DFT results

Ti3Ni5Al2 [P4/mmm] / PBEsol / formation energy from the elements -0.49 eV atom⁻¹
InAl2BAs4 [Cm] / LAK / computed minimum direct energy gap 0.472 eV
Cu3Al2InSe6 [C2] / LDA (remark: doubtful: it includes the strain energy of another functional's geometry) / formation energy from the elements -0.44 eV atom⁻¹
In2ZnN [Cmcm], under uniaxial strain of -3% in the [100] direction / N12 / computed band gap 0.00 eV